## tetragonal AlGa$_{2}$NAs$_{2}$ (space group I$\bar{4}$m2, No. 119), at a pressure of 10 GPa
PBEsol results
remark: doubtful: the gap is so narrow that the bands may be crossed or inverted
calculated E$_{g}$: 0.07 eV

## SnGe2SeTe2 (space group Cm)
MGGAC results
calculated E$_{g}$: 0.56 eV

## YScGa (space group P4/nmm), on the lattice of YScSn
LDA results
calculated E$_{g}$: 0.00 eV

## Sc2HfIn3 (space group P4/mmm)
HISS results
calculated E$_{g}$: 0.00 eV